{"formula": "rhombohedral MoVTaC2", "sg": "R3m, No. 160", "case": "(11-20) facet, 9.1-Å-thick slab", "xc": "N12", "remark": "doubtful: it includes the strain energy of another functional's geometry", "surface energy [J/m2]": 3.32}
{"formula": "SrHfPd2", "sg": "P4/mmm", "case": "(110) surface, 7.2 Å film", "xc": "TM", "remark": "doubtful: it includes the strain energy of another functional's geometry", "surface energy [J/m2]": 1.10}
{"formula": "cubic Sc6Mg2N", "sg": "Fm-3m, No. 225", "case": "(111) facet, 5.2-Å-thick slab", "xc": "HISS", "remark": "doubtful: it includes the strain energy of another functional's geometry", "surface energy [J/m2]": 1.26}
{"formula": "monoclinic GaCuPt4", "sg": "C2/m, No. 12", "case": "(100) facet, 16.5-Å-thick slab", "xc": "r²SCAN", "surface energy [J/m2]": 1.78}
{"formula": "monoclinic Cu3Ag4", "sg": "C2/m, No. 12", "case": "(001) facet, 22.6-Å-thick slab", "xc": "HSE06", "remark": "doubtful: it includes the strain energy of another functional's geometry", "surface energy [J/m2]": 0.90}
{"formula": "hexagonal AlCo3Hf2", "sg": "P63/mmc, No. 194", "case": "(10-10) facet, 4.3-Å-thick slab", "xc": "HSE06", "remark": "doubtful: it includes the strain energy of another functional's geometry", "surface energy [J/m2]": 2.46}
{"formula": "monoclinic Al2Te3", "sg": "Cc, No. 9", "case": "(010) facet, 12.7-Å-thick slab", "xc": "PBEsol", "surface energy [J/m2]": 0.35}
{"formula": "monoclinic Zn3SeTe2", "sg": "Cc, No. 9", "case": "(010) facet, 12.6-Å-thick slab", "xc": "r²SCAN", "surface energy [J/m2]": 0.36}
{"formula": "orthorhombic TaZrHf2Si2", "sg": "Fmm2, No. 42", "case": "(110) facet, 4.5-Å-thick slab", "xc": "MACE-MPA-0 (machine-learned potential)", "surface energy [J/m2]": 1.88}
{"formula": "La3Rh2CuIn3", "sg": "P-62m", "case": "(10-10) surface, 13.0 Å film", "xc": "r²SCAN", "surface energy [J/m2]": 1.05}
{"formula": "rhombohedral InSbTe2", "sg": "R3m, No. 160", "case": "(11-20) facet, 10.7-Å-thick slab", "xc": "PET-OMat-S (machine-learned potential)", "surface energy [J/m2]": 0.21}
{"formula": "monoclinic Ti3C2O", "sg": "C2/m, No. 12", "case": "(010) facet, 4.5-Å-thick slab", "xc": "PBEsol", "surface energy [J/m2]": 2.79}
{"formula": "tetragonal ZnMgSr", "sg": "P4/nmm, No. 129", "case": "(001) facet, 8.0-Å-thick slab", "xc": "N12", "remark": "doubtful: it includes the strain energy of another functional's geometry", "surface energy [J/m2]": 0.44}
{"formula": "Ge3SeTe2", "sg": "P3m1", "case": "(11-20) surface, 6.1 Å film", "xc": "r²SCAN", "surface energy [J/m2]": 0.36}
{"formula": "monoclinic TiZr2C2", "sg": "C2/m, No. 12", "case": "(010) facet, 7.0-Å-thick slab", "xc": "PET-OMat-S (machine-learned potential)", "surface energy [J/m2]": 1.55}
{"formula": "Pd2Au2Ag3", "sg": "C2/m", "case": "(110) surface, 7.3 Å film", "xc": "LDA", "remark": "doubtful: it includes the strain energy of another functional's geometry", "surface energy [J/m2]": 1.73}
{"formula": "hexagonal YSeF", "sg": "P63/mmc, No. 194", "case": "(11-20) facet, 7.9-Å-thick slab", "xc": "rev-vdW-DF2", "remark": "doubtful: it includes the strain energy of another functional's geometry", "surface energy [J/m2]": 0.88}
{"formula": "tetragonal Ga2Ir4SrGe4", "sg": "I-42m, No. 121", "case": "(001) facet, 8.9-Å-thick slab", "xc": "r²SCAN", "surface energy [J/m2]": 1.73}
{"formula": "trigonal BiCoTlCl6", "sg": "P312, No. 149", "case": "(11-20) facet, 6.7-Å-thick slab", "xc": "r²SCAN", "surface energy [J/m2]": 0.07}
{"formula": "tetragonal CuHfSc", "sg": "I4mm, No. 107", "case": "(110) facet, 11.1-Å-thick slab", "xc": "PBEsol", "surface energy [J/m2]": 1.52}
{"formula": "tetragonal Sn4NiIr", "sg": "P4/mmm, No. 123", "case": "(101) facet, 14.5-Å-thick slab", "xc": "r2SCAN+rVV10", "surface energy [J/m2]": 0.94}
{"formula": "cubic Co6Ti2B", "sg": "Fm-3m, No. 225", "case": "(111) facet, 8.4-Å-thick slab", "xc": "r²SCAN", "remark": "doubtful", "surface energy [J/m2]": 2.67}
{"formula": "tetragonal Ru2PrP2", "sg": "I4/mmm, No. 139", "case": "(100) facet, 8.1-Å-thick slab", "xc": "PET-OMat-S (machine-learned potential)", "surface energy [J/m2]": 1.50}
{"formula": "AgZn2GaS4", "sg": "I-42m", "case": "(100) surface, 5.5 Å film", "xc": "HSE06", "surface energy [J/m2]": 0.67}